Calculated properties

Task: estimate the r2SCAN meta-GGA result for the (103) surface of MnFeCo2Al4 in Imm2.
Answer: surface energy 2.10 J m⁻²

Q: What does r2SCAN meta-GGA give for the (211) surface of Ni2FeGa in Fm-3m?
A: The surface energy is 1.96 J m⁻².

Q: What does r2SCAN meta-GGA give for the (10-11) MgB12H9 surface in P-3m1, no. 164?
A: The surface energy is 0.70 J m⁻².

Q: What does r2SCAN+U+rVV10 give for the (10-1) Bi3CuO6 surface in P2/m, no. 10 (remark: may be polar)?
A: The surface energy is 0.90 J m⁻².

Task: estimate the r2SCAN meta-GGA result for the (001) Fe2CoNi surface in P4/mmm, no. 123.
Answer: surface energy 2.44 J m⁻²

Task: estimate the r2SCAN+rVV10 result for the (20-3) CuFe2SnC2O4F12 surface in C2/c, no. 15 (remark: may be polar).
Answer: surface energy 0.54 J m⁻²

Q: What does r2SCAN+U give for the (100) surface of LiMoO2 in I41/amd?
A: The surface energy is 1.29 J m⁻².

Q: What does r2SCAN meta-GGA give for the (0001) Y2BiCl surface in P63/mmc, no. 194?
A: The surface energy is 0.30 J m⁻².